Simulation summary

Q: What does r2SCAN give for an O atom (bonded to 1 In and 2 Ga; to 1 In, 2 Ga and 1 Zn without the defect; 2.82 Å from the defect) at an O vacancy holding two H (charge 0; as two H on metals; the missing O was bonded to 1 In, 1 Ga and 2 Zn; nearest metals Ga at 1.9 Å, Zn at 2.1 Å, Zn at 3.1 Å, In at 3.3 Å and In at 3.4 Å) in a-InGaZnO$_4$ (cooling rate 270 K/ps) (remark: such values missed their lab check; a learned potential made the glass; includes a lasting rearrangement of the glass)?
A: The C_Q(¹⁷O) is 4.27 MHz and the η$_Q$ is 0.71.

Q: What does PBEsol give for (La, Al) co-doped Ruddlesden-Popper Sr$_2$TiO$_4$ (1 La on Sr sites and 1 Al on Ti sites per 4 formula units) (lowest arrangement found, stress-free, space group Pmm2, the ideal Ruddlesden-Popper cell's axes a ≤ b, single domain at 0 K and fixed strain) (remark: the same calculation in r2SCAN+rVV10 missed its lab check; a very soft mode makes the permittivity uncertain along one axis)?
A: The smallest principal static dielectric constant ε$_s$,min is 20.7, the second-largest eigenvalue of the total (electronic + ionic) dielectric tensor is 77.0 and the maximum principal static relative permittivity is 87.3.

Task: estimate the PBEsol on HSE06 geometries result for a Si dangling bond (backed by two Si and one Ge, a model of the Pb1 centre) (charge 0; spin moment 1 μB; 1.0 Å into the Si0.75Ge0.25 from the interface; nearest its centre are Si at 0.0 Å, Si at 2.3 Å and Si at 2.3 Å) in a stack of SiO$_2$ on Si$_{0.75}$Ge$_{0.25}$(001) pseudomorphic to Si (remark: atoms' shifts narrowly missed their lab check; one small model of the interface; the alloy is an ordered stand-in).
Answer: initial-state shift in the 2p binding energy of one silicon atom caused by the defect centered 3.5 Å away 0.05 eV, initial-state shift in the 1s binding energy of one oxygen atom caused by the defect centered 3.6 Å away 0.02 eV, initial-state shift in the 2p binding energy of one silicon atom caused by the defect centered 3.6 Å away 0.03 eV, initial-state shift in the 2p binding energy of one silicon atom caused by the defect centered 3.7 Å away -0.02 eV, defect-induced initial-state Si 2p binding-energy shift averaged over 2 atoms 3.9 Å from the defect center -0.01 eV and initial-state shift in the 1s binding energy of one oxygen atom caused by the defect centered 3.9 Å away -0.01 eV

Task: estimate the PBE0-D3(BJ) on r2SCAN+rVV10 geometries result for one Ar atom in non-crystalline Al$_2$O$_3$ (most favorable site in one cell, center to nearest glass atom 2.51 Å before insertion, shortest contact after insertion 2.69 Å for Ar–O) (remark: not checked against measurements; a learned potential made the glass).
Answer: solution energy E$_{sol}$ (gas-phase reference, negative = bound) 0.71 eV